Y<sub>3</sub>In<sub>3</sub>GaAlN<sub>8</sub> (C222, #21)
functional: PBEsol
mean interatomic distance between gallium and its 6 nearest neighbouring atoms: 2.299 Å

LiFeP (P4/nmm, #129)
functional: rev-vdW-DF2
mean density of states in a window of roughly ±0.4 eV centred on E<sub>F</sub>: 0.507 states/eV per atom

ordered GaTe<sub>0.5</sub>Se<sub>0.5</sub> (R3m, #160), freestanding sheet, 1L nanosheet
functional: HSE06@PBE
remark: doubtful
electron affinity χ: 3.54 eV

La<sub>2</sub>ScAlO<sub>6</sub> (I4/m, #87)
functional: PBEsol
formation enthalpy: -3.52 eV per atom